Computed values

When O-deficient site (V_O) with added F close to the a-SiO$_2$/a-InGaZnO$_4$ interface (6.4 Å into the amorphous InGaZnO4 from interface 1) is calculated with HISS (remark: one site in one model; a nearby site is lower; a lower state of another sort isn't counted; a lower structure may be missing; not checked against measurements), the fluorine binding energy (positive when bound, relative to the free atom) for E$_F$ at the top of the valence band of amorphous InGaZnO$_4$ is 2.44 eV and the E$_{bind}$ of F (isolated-atom reference, positive = stable against loss of the atom), E$_F$ at mid-gap of amorphous InGaZnO$_4$ is 4.22 eV.